Calculated properties

1. bare (0001) face of ruthenium, reaction Ru(tmm)(CO)3 → Ru(tmm)(CO)2* + CO* (Ru(tmm)(CO)3 = tricarbonyl(trimethylenemethane)ruthenium) at a full inhibitor layer of diethyl sulfide (bound by Et2S → C2H5S* + C2H5*; 2.5 per nm²), at a gas pressure of 10 Pa, in a 1.57 nm² simulation cell: transition-state theory on r2SCAN+rVV10 (remark: not checked against measurements; from a constrained structure, not a true saddle; the inhibitors move aside, over an unknown barrier; the top may be a constrained point on the way into the layer; with estimated vibrations) log10 of the net turnover frequency in s⁻¹ at 150 °C, neglecting competing reactions -5.4, log10 of the net turnover frequency in s⁻¹ at 250 °C, neglecting competing reactions -4.5, log10 of the net turnover frequency in s⁻¹ at 350 °C, neglecting competing reactions -3.9
2. a-SiO₂ (4.1 OH/nm²), reaction [C8H17O3P]H* + HfCl4 → [C8H17O3P]HfCl3* + HCl at a full inhibitor layer of octylphosphonic acid (bound by OctPO3H2 + OH* → PC8H18O3* + H2O; 4.1 per nm²), less one molecule per cell,, at a gas pressure of 10 Pa, in a 1.45 nm² simulation cell: transition-state theory on HSE06-D3(BJ)//r2SCAN+rVV10 (remark: not checked against measurements; a higher saddle may lie on the way; from a constrained structure, not a true saddle; one patch of a glass that a learned potential made; the products lie above the transition state; the reference layer relaxed to a lower form; the separated products may be too high; the slab has a lower form; with estimated vibrations) log10 of the net turnover frequency in s⁻¹ at 150 °C, neglecting competing reactions 2.4, log10 of the net turnover frequency in s⁻¹ at 250 °C, neglecting competing reactions 1.9, log10 of the net turnover frequency in s⁻¹ at 350 °C, neglecting competing reactions 1.6